Calculated properties

crystal  space group  system  method  remark  result
Li3Cu4NbO8  C2/m, No. 12  +2.4% uniaxial strain along [001], other dimensions held  DFT (PBEsol)  -  N(E) within ~0.4 eV of EF 0.255 states/eV per atom; electron spin polarization in an energy window around EF 5.31 %; largest single-site spin moment (m_max) 0.525 μ_B; strain energy per atom 2.854 meV atom⁻¹; uniaxial stress σ (positive in tension) 4.332 GPa
AuSn2Sb2  P-3m1, No. 164  at 2 GPa  DFT (PBEsol)  -  N(E) within ~0.2 eV of EF 0.478 states/eV per atom
cobalt(II) selenide  Cmcm, No. 63  +2% biaxial strain in the (001) plane  DFT (PBE)  -  net spin moment 0.00 μ_B/atom
yttrium(III) chloride  R-3, No. 148  at 1 GPa  rSCAN  -  electron effective mass m* 1.54 m0
GeTi3O8  P312, No. 149  -1.5% uniaxial strain along [0001]  DFT (PBEsol)  without LO-TO splitting  maximum zone-center phonon frequency (no LO-TO splitting) 1024 cm-1
VSiC2  P3m1, No. 156  -  DFT (PBEsol)  -  enthalpy of formation 0.07 eV atom⁻¹
Cd3Hg2S2Te3  Cm, No. 8  -1.5% biaxial strain in the (001) plane  PET-OMat-S (machine-learned potential)  -  strain energy per atom 1.931 meV atom⁻¹; mean in-plane stress σ∥ (positive = tensile) -0.648 GPa
Ta5MoC6  C2/m, No. 12  -  LAK  -  computed E_gap 0.00 eV
K2TaNbO6  P4/mmm  +2.4% uniaxial strain along [001]  hybrid DFT (HSE06)  -  computed minimum direct band gap 3.155 eV
SiCO4  C2221, No. 20  -  DFT (PBEsol)  -  hole effective mass mh* harmonically averaged over directions 1.918 m0
FeCo3  P4/mmm, No. 123  +1% biaxial strain in the (001) plane  rev-vdW-DF2  -  net spin moment 1.80 μ_B/atom
MgCd2Zn2S5  R3m, No. 160  at 4 GPa  mBJ  -  electron effective mass m* 0.29 m0
tetragonal titanium dihydride  -  -  PET-OMAD-S (machine-learned potential)  -  min. optical phonon freq. at Γ (imag. as negative) 1153 cm-1
La4InSnSi4  P4/m, No. 83  -  DFT (PBEsol)  -  N(E) within ~0.2 eV of EF 0.453 states/eV per atom
NiCoAl2  P4/mmm, No. 123  on the lattice of RuCoAl2  SCAN  -  net spin moment 0.20 μ_B/atom
ScCuSi  P-62m, No. 189  -  SevenNet-0 (machine-learned potential)  -  enthalpy of formation -0.69 eV atom⁻¹
In4NPAs2  R3m, No. 160  -  PET-MAD-S 1.6 (machine-learned potential)  -  mean atomic volume 24.2 A^3/atom
HfNb6N7  R-3m, No. 166  -  PET-OMat-S (machine-learned potential)  -  mean atomic volume 11.2 A^3/atom
Mg2Zn3O5  Imm2, No. 44  +3% biaxial strain in the (010) plane  DFT (PBEsol)  doubtful  hole effective mass mh* harmonically averaged over directions 0.729 m0
SrCaGa2H2F8  I4/mmm, No. 139  -2% biaxial strain in the (100) plane  PET-OMat-S (machine-learned potential)  -  mean atomic volume 13.5 A^3/atom
Li8BaSrB4O12  Cmmm  -  PBE+D3(BJ)  -  electron effective mass m* 0.62 m0
LaYSc2O6  Fm-3m, No. 225  -  DFT (PBE)  -  hole effective mass mh* harmonically averaged over directions 0.710 m0
sodium germanate  Cmc21, No. 36  -  GLLB-SC  doubtful  hole effective mass mh* harmonically averaged over directions 4.314 m0
HoAs  Fm-3m  -  DFT (PBEsol)  -  net spin moment 1.92 μ_B/atom